With HSE, we obtain for Si self-diffusion along the Σ7 (321)[-111] symmetric tilt grain boundary in diamond-cubic Si (with charge 0) (remark: not checked against measurements; not relaxed in its magnetic state) an activation energy difference relative to bulk diffusion, along the easiest direction of -1.35 eV. With transition-state theory on r2SCAN+rVV10 with PBEsol's prefactor, we obtain for an adsorbed W monomer on a pseudomorphic Rh double layer on Ru(0001) (remark: not checked against measurements; the slab's magnetism may be an artefact; the added element's arrangement is assumed) a hop frequency per pathway in the easiest direction at 25 °C of 9800 s⁻¹, a hop frequency per pathway in the easiest direction at 100 °C of 490000 s⁻¹, a hop frequency per pathway in the easiest direction at 250 °C of 4.3e+07 s⁻¹ and a hop frequency per pathway in the easiest direction at 400 °C of 5.2e+08 s⁻¹.